## diamond cubic Si (Fd-3m), Bi on Si's site next to interstitial C, net spin 1 μB at charge 0 and 0 μB at charge -1
DD-r²SCAN results
remark: such barriers missed their lab check, and real ones can be far lower
classical capture barrier from the configuration-coordinate curves (electron capture at charge 0): 0.23 eV
Marcus capture barrier (electron capture at charge 0): 0.18 eV
Marcus capture barrier (hole capture at charge -1): 1.29 eV